crystal; symmetry; case; theory; remark; result
Hf1 S4 Zr1; C2/m, No. 12; -; LDA; -; volume 21.5 Å³/atom
Y4RuCo; I422; on the lattice of Sc4RuCo; HSE03; without LO-TO splitting; top zone-centre optical mode 245 cm⁻¹
Al3 Pd5; Cmmm, No. 65; -; PET-OMAD-S (machine-learned potential); -; bulk modulus K 167 GPa
V6Mo3Ti2Cr; Immm; -; HSE03; -; volume 14.1 Å³/atom
Ag1 Ca2 Ir1 N1; P4/mmm, No. 123; -; r²SCAN-L; -; electronic density of states near the Fermi level (within about 0.4 eV) 0.380 states/eV per atom
Ac1 H1 Na1 Sb1; P-6m2, No. 187; uniaxially strained by +2% along [0001]; rVV10; -; volume 24.5 Å³/atom
Cu2MnGeSe3Te; Cm; -; r²SCAN; -; softest optical mode frequency at q = 0 (negative if unstable) 52.40 cm⁻¹
Cd3 Li1 Na1 O4; Cm, No. 8; -; r²SCAN; -; conduction-band effective mass 0.23 m_0
As1 B5 N3 P1; Imm2, No. 44; under biaxial strain of +1.5% in the (100) plane; mBEEF; -; volume 8.5 Å³/atom
Sr5SSe4; I4/mmm; at 1 GPa; r²SCAN+D4; -; "mean high-frequency relative permittivity 4.648; mean long-wavelength refractive index 2.156; optical birefringence (extraordinary minus ordinary) -0.002"
In1 Sn1; P4/mmm, No. 123; uniaxially strained by +1% along [100]; optPBE-vdW; -; "electronic density of states near the Fermi level (within about 0.2 eV) 0.553 states/eV per atom; ⟨vF⟩ 10.40 10⁵ m/s"
B3 C1 Nb2 Ta2 W4; Cm, No. 8; -; r²SCAN; -; "electronic density of states near the Fermi level (within about 0.4 eV) 0.366 states/eV per atom; max. Γ phonon freq. (computed cell) 745.7 cm⁻¹; mixing energy relative to TaNbW2C2 and TaNbW2B2 in the Pm structure -0.657 meV per atom"
RuIr5; Cmmm; +1% biaxial strain in the (001) plane; r²SCAN; -; "electronic density of states near the Fermi level (within about 0.2 eV) 0.849 states/eV per atom; energy difference ΔE with respect to the unstrained lattice 5.778 meV per atom; half-trace of the in-plane stress tensor (compression negative) 6.396 GPa"
Ag1 Ge1 In1 Se4; I-4, No. 82; uniaxially strained by +1% along [001]; r²SCAN; -; volume 26.8 Å³/atom
Al2 Se5; C2/m, No. 12; uniaxially strained by -1% along [010]; optB88-vdW; -; volume 25.3 Å³/atom
chalcopyrite MgSiP2; I-42d; +2% uniaxial strain along [100]; GGA-PBEsol; -; "softest optical mode frequency at q = 0 (negative if unstable) 115.8 cm⁻¹; average lattice thermal conductivity at 300 K 16.50 W/mK; in-plane (⊥ c) lattice thermal conductivity at 300 K 17.48 W/mK; κL along the c axis at 300 K 14.55 W/mK; isotopically pure lattice thermal conductivity κ_pure at 300 K, averaged over x, y and z 16.82 W/mK"
dimagnesium tricarbide; C2/m, No. 12; -; HSE; without LO-TO splitting; top zone-centre optical mode 1745 cm⁻¹
Ag1 Pd2 Zn1; P4/mmm, No. 123; -; GGA-PBEsol; -; "softest optical mode frequency at q = 0 (negative if unstable) 114.6 cm⁻¹; phonon resistivity ρph perpendicular to c at T = 300 K 2.739 μΩ·cm; phonon-limited resistivity along the c axis at 300 K 2.791 μΩ·cm; electron-phonon coupling strength λ 0.108; average distance an electron travels between collisions at 300 K 45.52 nm"
Al1 Nb1 Ti1; P6_3/mmc, No. 194; -; r²SCAN+SOC; -; E_form -0.38 eV/atom
As2 Ga4 P1 Sb1; I-4, No. 82; -; GFN1-xTB (tight binding); -; "longitudinal sound velocity vl (polycrystalline) 4.471 km s⁻¹; isotropic aggregate VS 2.415 km s⁻¹; Debye temperature from elastic constants 275.4 K"
Hf1 Sb1 Zn2; I-4m2, No. 119; -; PBEsol+SOC; -; "electronic density of states near the Fermi level (within about 0.2 eV) 0.335 states/eV per atom; ⟨vF⟩ 5.738 10⁵ m/s"
As2 Ca2 S1 Sr2; I4/mmm, No. 139; -; GGA-PBEsol; doubtful; "mean high-frequency relative permittivity 9.593; mean long-wavelength refractive index 3.097"
BaRhO6I; P312; -; r²SCAN; -; "lattice parameter along the a axis 5.235 Å; unit-cell parameter c 5.804 Å; crystal density 5.584 g/cm³; mean distance to the closest neighbouring atom 2.011 Å"
Cs1 Cu1 Na4 O2 Se1; P4/mmm, No. 123; -; mBEEF; -; volume 23.6 Å³/atom